DFT results

Compound	Case	Theory	Remark	Core-level C 1s binding-energy shift relative to C bonded to 2 H, C and Ga in gaseous GaEt3 [eV]
α-cristobalite SiO2(101) with 4.9 single silanols per nm²	C atom (in C2H6Ga; bonded to 2 H, C and Ga) of the adsorbed product of the step O-GaEt2* → O-GaHEt* + CH2=CH2 (earlier: GaEt3 binds at O-H and loses Et as C2H6), coverage 0.61 per nm²	HSE06 ΔSCF on r2SCAN+rVV10 geometries	not checked against measurements; the product may have lower forms	0.05